low-density amorphous InGaZnO4 (5.53 g/cm³), H atom (neighbours In at 1.91 Å (which has 5 O), In at 2.02 Å (5 O), Zn at 2.18 Å (4 O); nearest O at 2.42 and 2.54 Å) at interstitial H (charge -1; as H on metal; nearest metals In at 1.9 Å, In at 2.0 Å, Zn at 2.2 Å, Ga at 3.2 Å and Zn at 3.3 Å) / DFT-r2SCAN (remark: such values missed their lab check, which had only other elements; a learned potential made the glass; usually not the lowest form at this charge; the sign means little, as η is near 1) / ²H NMR quadrupolar coupling parameter C_Q 0.033 MHz / η (EFG) 0.90